a Si vacancy with added 4 H near the interface of SiO2 on Si(001) (model 2), 2.7 Å into the Si from interface 1 by HISS (remark: one site in one model; includes a wider rearrangement of the stack; not checked against measurements) -> total detachment energy of 4 H to free atoms at unchanged charge state 0 11.32 eV, Eb relative to 4 isolated H atoms (Eb > 0 if bound), EF at the valence band maximum of Si 10.92 eV, energy released on binding 4 free H atoms, EF at mid-gap of Si 11.32 eV, energy gained on binding 4 isolated hydrogen atoms, Fermi level at the CBM of Si 10.71 eV
Si vacancy with added 4 H near the interface of pseudomorphic Si0.75Ge0.25 on Si(001), 3.4 Å from interface 1 on the Si side by HISS (remark: one site in one model; a nearby site is lower; a lower state of another sort isn't counted; not checked against measurements) -> total detachment energy of 4 H to free atoms at unchanged charge state 0 12.98 eV, energy to remove 4 H atoms to the free-atom limit, Fermi level at the Si0.75Ge0.25 midgap 12.98 eV